Computed values

With RPBE, we obtain for P-site Se (next to 3 Ag and 6 Ca) in Ag3BiCa3P2 (P3, #143) (1 in 6) (remark: doubtful: it includes the strain energy of another functional's geometry) a substitution energy of -0.12 eV.

With PET-OMat-S+D3(BJ) (machine-learned potential), we obtain for K-site Na in parascandolaite (F3KMg) (1 in 7) a substitution energy of 0.60 eV.

With LDA, we obtain for As-site Ge (site 3 of 7) in Al3As7GaIn3 (Cm, #8) (1 in 21) (remark: doubtful: it includes the strain energy of another functional's geometry) a substitution energy of 1.20 eV.

Calculations on Cd-site Tl in AlCdInO4 (Imma, #74) (1 in 4) with vdW-DF2 (remark: doubtful: it includes the strain energy of another functional's geometry) yield a substitution energy of 1.87 eV.

Calculations on C-site N in AlCV2 MAX phase (1 in 8) with LDA (remark: doubtful: it includes the strain energy of another functional's geometry) yield a substitution energy of -2.09 eV.

Calculations on Te-site As (next to 1 Cd and 3 Zn) in CdS3Te3Zn5 (P3m1, #156) (1 in 9) with AM05 (remark: doubtful: it includes the strain energy of another functional's geometry) yield a substitution energy of 0.53 eV.

With r²SCAN, we obtain for Ga-site Sn in wurtzite AsGa (P63mc, #186) (1 in 24) (remark: doubtful: it includes the strain energy of another functional's geometry) a substitution energy of 1.59 eV.

Calculations on Ga substituting for Ge (next to 1 Au, 3 Pt and 6 Zn) in PtAuZn2Ge2 (R3m) (1 in 8) with PBE (remark: doubtful: it includes the strain energy of another functional's geometry) yield a substitution energy of -0.30 eV.

With PBE, we obtain for Cl substituting for S (site 2 of 3) in NbWS3Te (P3m1) (1 in 12) (remark: doubtful: it includes the strain energy of another functional's geometry) a substitution energy of -0.72 eV.

With PET-OMat-S (machine-learned potential), we obtain for C-site P (next to 6 W) in C3MoW2 (P-6m2, #187) (1 in 12) a substitution energy of 1.40 eV.

With PBE, we obtain for As-site Si (next to 2 Al and 2 Ga) in AlAs3Ga2 (P2, #3) (1 in 12) a substitution energy of 1.68 eV.

Calculations on Sb-site Se (site 2 of 4) in ordered In0.25Ga0.75Sb (R3m, #160) (1 in 16) with MACE-MPA-0 (machine-learned potential) yield a substitution energy of -0.24 eV.

With LDA, we obtain for C-site B in CN2Nb2Ta (C2, #5) (under +2.4% of biaxial strain in the (100) plane (on the ordered crystal's own axes), 1 in 4) a substitution energy of 1.22 eV.

Calculations on Sb substituting for Te in rock-salt PbTe (Fm-3m) (1 in 16) with PBEsol (remark: doubtful) yield a substitution energy of 1.16 eV.

Calculations on Zn-site Cu (site 2 of 3) in ordered Cd0.4Zn0.6S (Cm, #8) (1 in 9) with PBEsol yield a substitution energy of 1.72 eV.

With PBEsol, we obtain for F-site Se in rutile F2Ni (P42/mnm, #136) (under -0.8% of biaxial strain in the (001) plane, 1 in 16) a substitution energy of 4.32 eV.

Calculations on Pb substituting for Al (site 2 of 2) in defect chalcopyrite CdAl2Te4 (I-4) (1 in 10) with PET-OMat-S+D3(BJ) (machine-learned potential) yield a substitution energy of 1.29 eV.

With LDA, we obtain for In-site Pb in BrIn (Cmcm, #63) (1 in 12) (remark: doubtful: it includes the strain energy of another functional's geometry) a substitution energy of 0.60 eV.

With PBE+D3(BJ), we obtain for Hg substituting for Li in LiZnN (F-43m) (1 in 16) (remark: doubtful: it includes the strain energy of another functional's geometry) a substitution energy of 5.45 eV.

Calculations on Ag-site Mn in chalcopyrite AgGaSe2 (I-42d, #122) (1 in 8) with MACE-MPA-0 (machine-learned potential) yield a substitution energy of -0.22 eV.

Calculations on Cd-site In in Al2CdO3S (R-3m, #166) (1 in 4) with r²SCAN yield a substitution energy of 0.40 eV.

With PET-OMat-S (machine-learned potential), we obtain for Mo-site Pb in Al6MoTi (C2/m, #12) (1 in 6) a substitution energy of 4.00 eV.

With PET-OMAD-S (machine-learned potential), we obtain for S-site As in a sheet of S2W (1 in 24) a substitution energy of 1.48 eV.

With WC, we obtain for Si-site Al (site 1 of 2) in C2SiTi (P3m1, #156) (1 in 8) (remark: doubtful: it includes the strain energy of another functional's geometry) a substitution energy of 1.49 eV.

With PET-OMAD-S (machine-learned potential), we obtain for Nb-site Bi in NbSe2Te2W (P3m1, #156) (1 in 4) (remark: doubtful: it includes the strain energy of another functional's geometry) a substitution energy of 3.39 eV.

With PBE, we obtain for Y substituting for Zr in AuBe5-type ZrNi5 (F-43m) (1 in 4) a substitution energy of 0.72 eV.

With r²SCAN, we obtain for As-site Se (site 1 of 2) in ordered GaP0.2As0.8 (Cm, #8) (1 in 12) (remark: doubtful) a substitution energy of 0.74 eV.

Calculations on Se-site Cl (site 1 of 2) in Bi3SeTe2 (P3m1, #156) (1 in 6) with PET-OMat-S+D3(BJ) (machine-learned potential) yield a substitution energy of -0.64 eV.

Calculations on Tl-site Hg in BaMg2Tl (Fm-3m, #225) (1 in 8) with PBEsol yield a substitution energy of -0.22 eV.

With PET-OMat-S (machine-learned potential), we obtain for In substituting for Ge in Ge3Si3N8 (P-6) (1 in 6) a substitution energy of 2.59 eV.

With SevenNet-l3i5 (machine-learned potential), we obtain for Cd substituting for Al in LaYAlGaO6 (R3) (1 in 4) a substitution energy of 7.04 eV.

With BLYP, we obtain for Al-site Sb in AlCLa3 (Pm-3m, #221) (1 in 8) (remark: doubtful: it includes the strain energy of another functional's geometry) a substitution energy of -1.83 eV.